- Rb2PbSe2O8 in R-3m: DD-RSH-CAM calculated minimum vertical band gap 7.564 eV
- titanium monofluoride in R-3m: rVV10 (remark: without LO-TO splitting) highest optical phonon frequency at Γ 510 cm⁻¹
- AsTeS in C2/m: PET-OMAD-S (machine-learned potential) (remark: doubtful: it relaxed to a cell whose proportions differ from the given one's by over 8%) incompressibility 25 GPa
- K1 S8 in I4/mmm: r²SCAN DOS near EF (about ±0.2 eV) 0.540 states/eV per atom